Computed values

- CsScPuBr$_{6}$ (space group P312, no. 149): r2SCAN+U mean Bader basin volume (Cs) 40.5 Å³, mean Bader basin volume (Sc) 11.2 Å³, mean Bader basin volume (Pu) 23.9 Å³, mean Bader basin volume (Br) 41.7 Å³
- K2PbMgO4 (space group P2/m): HSE06 calculated least direct gap 3.10 eV, calculated band gap with spin-orbit coupling 2.76 eV, calculated least direct gap with spin-orbit coupling 3.10 eV
- Y$_{2}$Pt$_{4}$In$_{3}$Si (space group P$\bar{4}$m2, no. 115): r²SCAN electrons per atom (filled shells, Y 4d) 1.9, band centre from the Fermi level (filled shells, Y 4d) -2.62 eV, electrons per atom (filled shells, Pt 5d) 9.0, band centre from the Fermi level (filled shells, Pt 5d) -3.54 eV, electrons per atom (filled shells, In 5s) 1.2, band centre from the Fermi level (filled shells, In 5s) -6.46 eV
- Rb2ScF5 (space group C2/m): r2SCAN shifted to the HSE06 gap refractive index at long wavelengths 1.46, electronic permittivity 2.12, refractive index at 589 nm 1.46, birefringence at long wavelengths 0.016, birefringence at 589 nm 0.016, Abbe number 95
- Te$_{2}$Br (space group Pnma, no. 62): HSE06 calculated least direct gap 0.94 eV, calculated band gap with spin-orbit coupling 0.84 eV, calculated least direct gap with spin-orbit coupling 0.97 eV [measured: Te2Br (phase not stated): band gap = 0.6 eV (single crystal, electrical conductivity vs temperature)]
- GaCrF$_{4}$ (space group C2/c, no. 15): r2SCAN+U largest spin moment within a sphere 2.40 μB, mean spin splitting in the top 1 eV of filled states 0.078 eV, mean spin splitting in the bottom 1 eV of empty states 0.039 eV, best other order less best altermagnet -0.1 meV per magnetic atom
- VMo$_{2}$Cr (space group P4/mmm, no. 123): r²SCAN electrons per atom (filled shells, V 3d) 3.9, band centre from the Fermi level (filled shells, V 3d) -1.92 eV, electrons per atom (filled shells, Mo 4d) 5.3, band centre from the Fermi level (filled shells, Mo 4d) -2.58 eV, electrons per atom (filled shells, Cr 3d) 5.1, band centre from the Fermi level (filled shells, Cr 3d) -2.02 eV
- Ba$_{3}$PbSn$_{2}$O$_{9}$ (space group P$\bar{3}$m1, no. 164): r²SCAN nearest neighbours (Sn–O) 2.06 Å, nearest neighbours (Pb–O) 2.15 Å, nearest neighbours (Ba–O) 2.95 Å
- MgMnO$_{3}$ ilmenite: r2SCAN+U electron density of states mass 7.8 m_e, effective density of conduction states at 300 K 5.5e+20 per cm³, distance to the next conduction band of its spin 0.07 eV, distance to the conduction bottom of the other spin 0.66 eV, hole mass 3.6 m_e, hole density of states mass 7.4 m_e
- Sr2TaNb4O9 (space group P4/mmm): r²SCAN resistivity times mean free path along worst axis 288 ×10⁻¹⁶ Ω m²
- CsNO3 (space group Pmmn): r²SCAN quadrupole coupling size (N) 0.105 MHz, highest NQR line (N) 0.080 MHz
- Cu$_{7}$Si$_{2}$ (space group P$\bar{3}$m1, no. 164): r²SCAN unscreened plasma energy of free electrons 7.71 eV, least unscreened plasma energy over polarisations 7.23 eV, lowest plasmon 16.21 eV, plasmonic quality −ε1/ε2 at 633 nm 0.32, sunlight absorbed by an opaque piece 30 %, daylight through a 10 nm film 39 %